At the binary-encounter-Bethe (BEB) theory on G0W0 levels//ωB97X-D3(BJ) level, gaseous HfCl4(py) (name: tetrachloro(pyridine)hafnium) (remark: not checked against measurements) shows an ionization rate constant Kiz for Maxwellian electrons at Te = 2 eV of 6.2e-16 m³/s, an ionization rate constant Kiz for Maxwellian electrons at Te = 3 eV of 5.8e-15 m³/s, an ionization rate constant Kiz for Maxwellian electrons at Te = 5 eV of 4.1e-14 m³/s and an ionization rate constant Kiz for Maxwellian electrons at Te = 10 eV of 2.2e-13 m³/s. According to binary-encounter-Bethe (BEB) theory on G0W0 levels//ωB97X-D3(BJ), gaseous SiF2(NiPr2) (name: (diisopropylamido)difluorosilicon) (remark: not checked against measurements) has an ionization rate constant Kiz for Maxwellian electrons at Te = 2 eV of 4.7e-16 m³/s, an ionization rate constant Kiz for Maxwellian electrons at Te = 3 eV of 3.8e-15 m³/s, an ionization rate constant Kiz for Maxwellian electrons at Te = 5 eV of 2.7e-14 m³/s and an ionization rate constant Kiz for Maxwellian electrons at Te = 10 eV of 1.5e-13 m³/s. According to binary-encounter-Bethe (BEB) theory on G0W0 levels//ωB97X-D3(BJ), gaseous BH2Br (name: bromoborane) (remark: not checked against measurements) has an ionization rate constant Kiz for Maxwellian electrons at Te = 2 eV of 1.5e-16 m³/s, an ionization rate constant Kiz for Maxwellian electrons at Te = 3 eV of 1.4e-15 m³/s, an ionization rate constant Kiz for Maxwellian electrons at Te = 5 eV of 1e-14 m³/s and an ionization rate constant Kiz for Maxwellian electrons at Te = 10 eV of 5.2e-14 m³/s. At the binary-encounter-Bethe (BEB) theory on G0W0 levels//ωB97X-D3(BJ) level, gaseous NHtBu (name: tert-butylaminyl radical) (remark: not checked against measurements) shows an ionization rate constant Kiz for Maxwellian electrons at Te = 2 eV of 2.1e-16 m³/s, an ionization rate constant Kiz for Maxwellian electrons at Te = 3 eV of 2e-15 m³/s, an ionization rate constant Kiz for Maxwellian electrons at Te = 5 eV of 1.5e-14 m³/s and an ionization rate constant Kiz for Maxwellian electrons at Te = 10 eV of 8.8e-14 m³/s. At the binary-encounter-Bethe (BEB) theory on G0W0 levels//ωB97X-D3(BJ) level, gaseous In(OiPr) (name: isopropoxoindium) (remark: not checked against measurements) shows an ionization rate constant Kiz for Maxwellian electrons at Te = 2 eV of 5.3e-16 m³/s, an ionization rate constant Kiz for Maxwellian electrons at Te = 3 eV of 3.7e-15 m³/s, an ionization rate constant Kiz for Maxwellian electrons at Te = 5 eV of 2.2e-14 m³/s and an ionization rate constant Kiz for Maxwellian electrons at Te = 10 eV of 1.1e-13 m³/s. At the binary-encounter-Bethe (BEB) theory on Hartree-Fock orbitals with an ωB97M-V threshold level, gaseous Ru(allyl)2(CO)2 (name: bis(allyl)dicarbonylruthenium) (remark: not checked against measurements) shows an ionization rate constant Kiz for Maxwellian electrons at Te = 2 eV of 8.4e-16 m³/s. At the binary-encounter-Bethe (BEB) theory on G0W0 levels//ωB97X-D3(BJ) level, gaseous GeH2I2 (name: diiodogermane) (remark: not checked against measurements) shows an ionization rate constant Kiz for Maxwellian electrons at Te = 2 eV of 7.7e-16 m³/s, an ionization rate constant Kiz for Maxwellian electrons at Te = 3 eV of 5.7e-15 m³/s, an ionization rate constant Kiz for Maxwellian electrons at Te = 5 eV of 3.2e-14 m³/s and an ionization rate constant Kiz for Maxwellian electrons at Te = 10 eV of 1.4e-13 m³/s. At the binary-encounter-Bethe (BEB) theory on G0W0 levels//ωB97X-D3(BJ) level, gaseous NbOCl2 (name: dichlorooxoniobium) (remark: not checked against measurements) shows an ionization rate constant Kiz for Maxwellian electrons at Te = 2 eV of 2.4e-16 m³/s, an ionization rate constant Kiz for Maxwellian electrons at Te = 3 eV of 2.3e-15 m³/s, an ionization rate constant Kiz for Maxwellian electrons at Te = 5 eV of 1.6e-14 m³/s and an ionization rate constant Kiz for Maxwellian electrons at Te = 10 eV of 8.6e-14 m³/s. According to binary-encounter-Bethe (BEB) theory on G0W0 levels//ωB97X-D3(BJ), gaseous Hf(SiH3)(NMe2)3 (name: tris(dimethylamido)(silyl)hafnium) (remark: not checked against measurements) has an ionization rate constant Kiz for Maxwellian electrons at Te = 2 eV of 1.6e-15 m³/s, an ionization rate constant Kiz for Maxwellian electrons at Te = 3 eV of 1.1e-14 m³/s, an ionization rate constant Kiz for Maxwellian electrons at Te = 5 eV of 5.9e-14 m³/s and an ionization rate constant Kiz for Maxwellian electrons at Te = 10 eV of 2.8e-13 m³/s. According to binary-encounter-Bethe (BEB) theory on G0W0 levels//ωB97X-D3(BJ), gaseous RuEt(CO) (name: carbonyl(ethyl)ruthenium) (remark: not checked against measurements) has an ionization rate constant Kiz for Maxwellian electrons at Te = 2 eV of 1.3e-15 m³/s, an ionization rate constant Kiz for Maxwellian electrons at Te = 3 eV of 6.9e-15 m³/s, an ionization rate constant Kiz for Maxwellian electrons at Te = 5 eV of 3.3e-14 m³/s and an ionization rate constant Kiz for Maxwellian electrons at Te = 10 eV of 1.4e-13 m³/s. According to binary-encounter-Bethe (BEB) theory on G0W0 levels//ωB97X-D3(BJ), gaseous Ti(SH)4 (name: tetrakis(sulfanyl)titanium) (remark: not checked against measurements) has an ionization rate constant Kiz for Maxwellian electrons at Te = 2 eV of 7.4e-16 m³/s, an ionization rate constant Kiz for Maxwellian electrons at Te = 3 eV of 5.9e-15 m³/s, an ionization rate constant Kiz for Maxwellian electrons at Te = 5 eV of 3.6e-14 m³/s and an ionization rate constant Kiz for Maxwellian electrons at Te = 10 eV of 1.7e-13 m³/s. At the binary-encounter-Bethe (BEB) theory on G0W0 levels//ωB97X-D3(BJ) level, gaseous PtMe3 (name: trimethylplatinum) (remark: not checked against measurements) shows an ionization rate constant Kiz for Maxwellian electrons at Te = 2 eV of 8.1e-16 m³/s, an ionization rate constant Kiz for Maxwellian electrons at Te = 3 eV of 5.4e-15 m³/s, an ionization rate constant Kiz for Maxwellian electrons at Te = 5 eV of 3e-14 m³/s and an ionization rate constant Kiz for Maxwellian electrons at Te = 10 eV of 1.4e-13 m³/s. According to binary-encounter-Bethe (BEB) theory on G0W0 levels//ωB97X-D3(BJ), gaseous NiHI (name: hydridoiodonickel) (remark: not checked against measurements) has an ionization rate constant Kiz for Maxwellian electrons at Te = 2 eV of 4.6e-16 m³/s, an ionization rate constant Kiz for Maxwellian electrons at Te = 3 eV of 3.3e-15 m³/s, an ionization rate constant Kiz for Maxwellian electrons at Te = 5 eV of 1.8e-14 m³/s and an ionization rate constant Kiz for Maxwellian electrons at Te = 10 eV of 7.9e-14 m³/s. According to binary-encounter-Bethe (BEB) theory on Hartree-Fock orbitals with an ωB97M-V threshold, gaseous SiCl3(iPr-amd) (name: trichloro(N,N'-diisopropylacetamidinato)silane) (remark: not checked against measurements) has an ionization rate constant Kiz for Maxwellian electrons at Te = 2 eV of 6e-16 m³/s, an ionization rate constant Kiz for Maxwellian electrons at Te = 3 eV of 5.4e-15 m³/s, an ionization rate constant Kiz for Maxwellian electrons at Te = 5 eV of 3.9e-14 m³/s and an ionization rate constant Kiz for Maxwellian electrons at Te = 10 eV of 2.2e-13 m³/s. According to binary-encounter-Bethe (BEB) theory on Hartree-Fock orbitals with an ωB97M-V threshold, gaseous P(NHMe)3 (name: tris(methylamino)phosphine) (remark: not checked against measurements) has an ionization rate constant Kiz for Maxwellian electrons at Te = 2 eV of 7.2e-16 m³/s, an ionization rate constant Kiz for Maxwellian electrons at Te = 3 eV of 4.6e-15 m³/s, an ionization rate constant Kiz for Maxwellian electrons at Te = 5 eV of 2.6e-14 m³/s and an ionization rate constant Kiz for Maxwellian electrons at Te = 10 eV of 1.3e-13 m³/s. At the binary-encounter-Bethe (BEB) theory on G0W0 levels//ωB97X-D3(BJ) level, gaseous ZrOCl2 (name: dichlorooxozirconium) (remark: not checked against measurements) shows an ionization rate constant Kiz for Maxwellian electrons at Te = 2 eV of 2.2e-16 m³/s, an ionization rate constant Kiz for Maxwellian electrons at Te = 3 eV of 2.2e-15 m³/s, an ionization rate constant Kiz for Maxwellian electrons at Te = 5 eV of 1.6e-14 m³/s and an ionization rate constant Kiz for Maxwellian electrons at Te = 10 eV of 8.7e-14 m³/s.